Formula; Space group; Case; Method; Remark; Result
a-InGaO (In:Ga = 3:1); -; "O atom (bonded to 3 In; 1.93 Å from the defect) at interstitial H (charge +1; as a hydroxyl; nearest metals Ga at 2.4 Å, In at 2.6 Å, In at 2.7 Å, In at 2.8 Å and In at 3.1 Å)"; HSE06 on r2SCAN geometries; "such values missed their lab check; a learned potential made the glass"; electric quadrupole coupling constant C_Q of the O-17 nucleus 4.29 MHz
unsupported 6-cation-layer (010) slab cleaved from ferroelectric o-ZrO₂ (Pca21); -; polar axis [001], NH occupying surface O sites at a coverage of 2 per 27 Å² on each face; r2SCAN+rVV10; "not checked against measurements; the bare film is only metastable; sensitive to the arrangement of H"; ΔIP vs. bare film (bulk VBM reference, mean of both surfaces) -1.46 eV
SiO₂ (α-cristobalite) (101) having 4.9 F per nm², with HF added at 1.2 per nm²; -; recoil ejection of H2O from the surface, H₂O kicked as a whole along the outward surface normal, no covalent bonds to the surface, O 0.46 Å below the highest atom, 1.63 nm² cell, 0 K; r2SCAN molecular dynamics; "not checked against measurements; may be off, as the trajectory didn't conserve energy well"; estimated outward kinetic energy of the ejected H₂O after a recoil of 0.2623 eV 0.00 eV
amorphous In-Zn oxide (In:Zn = 1:3); -; "O atom (bonded to 2 In and 1 Zn; to 3 In without the defect; 2.20 Å from the defect) at an O vacancy holding one H (charge +1; as H on metal; the missing O was bonded to 1 In and 3 Zn; nearest metals In at 1.8 Å, Zn at 2.1 Å, Zn at 2.2 Å, Zn at 2.2 Å and In at 3.3 Å)"; HSE06 on r2SCAN geometries; "such values missed their lab check; a learned potential made the glass"; electric quadrupole coupling constant C_Q of the O-17 nucleus 3.72 MHz
interstitially incorporated Ca in amorphous Zn₂SiO₄; -; mean of per-cell minimum-energy sites; DFT-r2SCAN; "not checked against measurements; a learned potential made the glass; charge or spin leaves the guest in some cells; a charge between them is left out, as it didn't stay on the guest"; (+2/0) level relative to the valence band maximum 2.59 eV
atomic oxygen adlayer on the θ-CuAl₂(101) surface with Al/Cu termination; -; A = 1.41 nm²; rev-vdW-DF2; "the surface itself rearranges; the thin slab's top layer has slid"; "work function of the adsorbate-covered surface at 12.8 per nm² 4.84 eV; Δq_Bader per adsorbate (mean, negative for electron gain) at 12.8 nm⁻² -1.66 e"
pristine (111) facet of Rh; -; ordered monolayer of the phosphonic acid C12H11O3P (R-PO(OH)2 → RPO3H* + ½ H2, R = biphenyl-4-yl), coverage 3.22 molecules nm⁻², 1 per surface cell; r2SCAN+rVV10 on rev-vdW-DF2 geometries; not checked against measurements; "ΔE_rxn per molecule (vs uncoated surface + gas, negative if favourable) -2.34 eV; work function Φ of the uncoated substrate 5.25 eV"
wurtzite GaN; P6₃mc; pair made of a vacancy on the Ga sublattice and a substitutional In impurity at the Ga site, spin magnetic moments of 3 and 2 μB in charge states 0 and -1, respectively; DFT-r2SCAN; "the spin is unsure; such barriers missed their lab check, and real ones can be far lower"; "Marcus barrier for electron capture in charge state 0 0.70 eV; activation barrier for capture of a hole at charge -1, Marcus model 0.16 eV"
paired Mg_Al and V_N at the 180° DW on (112̄0) in wz-AlN; -; armchair-type inversion boundary, defect complex of charge +2 at fractional coordinates (0.333, 0.667, 0) and (-0.333, 0.333, 0) of the nonpolar parent phase, one per 107 Å² of wall; LDA on r2SCAN+rVV10 geometries; "not checked against measurements; uncorrected for its images' field, which can attract the wall"; "defect binding energy at the domain wall, where positive values favour binding 0.336 eV; magnitude of the energy change of the defect from one domain to the other 0.000 eV"
bare C54-TiSi2(001); -; O atom (bonded to Si and Ti of the surface) of reacted Co(CO)3(NO) (split into C3CoO3 (on Si and Ti), N (on Si and Ti) and O (on Si and Ti)), coverage 0.64 per nm²; r2SCAN on r2SCAN+rVV10 geometries; "the thin slab distorts; the surface is metastable, as it has a lower form; other products may be lower"; "ground-state partial charge on O from Bader analysis -1.40 e; Bader atomic charge q(O) in the core-hole final state, hole charge counted -0.89 e; core-hole-induced increase in the adsorbate's Bader electron count (overestimates CT) 0.54"
ligand substitution reaction [Ga(H₂O)₆]³⁺ + C₆H₁₅NO₃ → [Ga(C₆H₁₅NO₃)(H₂O)₅]³⁺ + H₂O in water; -; ligand, in any protonation state: triethanolamine; r2SCAN-D4/SMD//B3LYP-D4 with 12 explicit outer waters; "the same calculation in ωB97M-V/SMD missed its lab check; the method's mean absolute error on like measurements is 2.9 log units"; base-10 logarithm of the binding constant K at 25 °C 6.7
cubic BAs; F-43m; Cu on B's site, net spin 2 μB at charge 0 and 1 μB at charge -1; DFT-HSE06; "the spin is unsure; the carrier changes its orbital on the way; such barriers missed their lab check, and real ones can be far lower"; activation barrier for capture of a hole at charge -1, Marcus model 0.25 eV